Calculated properties

Formula, Case, Functional, Remark, Result
amorphous HfO2 film surface with an areal OH density of 6.7/nm², "tetraisopropoxohafnium adsorbed, 2.39 nm² supercell", ωB97M-V//r²SCAN+rVV10, not checked against measurements; one patch of a glass that a learned potential made, "molecular adsorption energy, E(surface + molecule) − E(surface) − E(molecule) -3.60 eV"
"TiN(111), with a full layer of O in the places of the next N, and H on one O in three", "reaction O-H* + WCl5 → O-WCl4* + HCl, 0.93 nm² cell, gas at 10 Pa", transition-state theory on optB88-vdW//r²SCAN+rVV10, r2SCAN+rVV10 missed its lab check on sticking probabilities; a lower path may exist; crowded by its periodic images; includes a surface proton's move; other bonds change too; the adsorbed molecule is an ion, "log10(net TOF / s⁻¹) at 150 °C, without competing reactions 1.0; log10(net TOF / s⁻¹) at 250 °C, without competing reactions 2.6; log10(net TOF / s⁻¹) at 350 °C, without competing reactions 2.1; log10(net TOF / s⁻¹) at 450 °C, without competing reactions 1.7"
clean Ru(0001), "reaction CoCp(CO)2 → C7H4CoO2* + H* (by C-H scission; CoCp(CO)2 = dicarbonyl(cyclopentadienyl)cobalt) at a full inhibitor layer of acetic acid (bound by AcOH → C2H3O2* + ½ H2; 7.6 per nm²), 1.57 nm² supercell", r²SCAN+rVV10, "not checked against measurements; a structure isn't fully relaxed; a surface atom is drawn up, over an unknown barrier; from a constrained structure, not a true saddle; the inhibitors move aside, over an unknown barrier", "transition-state energy relative to the separated reactants 5.87 eV; barrier height measured from the adsorbed state 6.35 eV; increase in TS energy caused by the inhibitor, relative to the uninhibited surface, each at its best site 9.09 eV"
amorphous SiO2 film surface with an areal OH density of 4.1/nm², "reaction [C6H6O3P]* + Ru(tmm)(CO)3 → [C6H6O3P]Ru(tmm)(CO)2* + CO (Ru(tmm)(CO)3 = tricarbonyl(trimethylenemethane)ruthenium) at a full inhibitor layer of phenylphosphonic acid (bound by PhPO3H2 + OH* → PC6H6O3* + H2O; 3.4 per nm²), surface cell area 1.45 nm², p = 10 Pa", transition-state theory on HSE06-D3(BJ)//r²SCAN+rVV10, not checked against measurements; an unconfirmed saddle; one patch of a glass that a learned potential made; the slab has a lower form; with estimated vibrations, "E_a(from adsorbed state, 250 °C) in the Arrhenius rate law 1.83 eV; base-10 logarithm of the unimolecular rate constant from the adsorbed state in s⁻¹ at 250 °C -5.7; log10 k_r (reverse reaction, k_r in s⁻¹) at 250 °C 8.9; decadic logarithm of the reaction probability per incident molecule at 250 °C -18.5"